1. β-Si$_3$N$_4$(0001) surface terminated with 6.0 NH$_2$ and 6.0 NH per nm², band of the antisymmetric N-C stretch of CH3 bonded to N (mixed with the skeletal bend at Si bonded to C and three N; 2 modes per cell) at the reacting site after the step N-H* + SiMe2(NMe2)2 → N-SiMe(NMe2)2* + CH4, 1.5 nm² cell: r2SCAN+rVV10 (remark: such values missed their lab check in r2SCAN+rVV10; the product may have lower forms) mean harmonic wavenumber weighted by IR intensity 1191 cm^-1, harmonic frequency of the deuterated isotopologue (D replacing H) 1180 cm^-1
2. otherwise H-saturated Si(110) surface, band of the umbrella of SiH3 bonded to Si (one mode per cell) at the reacting site after the step Si2H6(g) → Si2H5* + H* (at two bonded surface atoms (bare Ge and bare Ge)), 1.3 nm² cell: PBEsol (remark: the product may have lower forms) harmonic frequency 810 cm^-1
3. (101) surface of α-cristobalite SiO$_2$ with 4.9 Q³ silanols/nm², band of the torsion of OH bonded to Si (mixed with the bend of OH bonded to Hf; 2 modes per cell) at the reacting site after the step Hf-O-H* + SiCl4 → Hf-O-SiCl3* + HCl (earlier: HfCl4 binds at O-H and loses Cl as HCl, then H2O replaces the grafted group's Cl with OH, releasing HCl (three times)), 1.6 nm² cell: r2SCAN+rVV10 (remark: such values missed their lab check in r2SCAN+rVV10; the product may have lower forms) mean harmonic wavenumber weighted by IR intensity 780 cm^-1, harmonic frequency of the deuterated isotopologue (D replacing H) 547 cm^-1
4. α-Al$_2$O$_3$(0001) (hydroxylated, bridging OH: 15.3 nm⁻²), loss peak (mostly the bend of OH bonded to two Al and Hf) in the infrared difference spectrum (after less before, reacting groups only, field normal to the surface, 20 cm-1 line width) of the step O-HfCl3* + H2O → O-HfCl2(OH)* + HCl (earlier: HfCl4 binds at O-H and loses Cl as HCl), 1.4 nm² cell: r2SCAN+rVV10 (remark: such values missed their lab check in r2SCAN+rVV10; the product may have lower forms) harmonic frequency 1104 cm^-1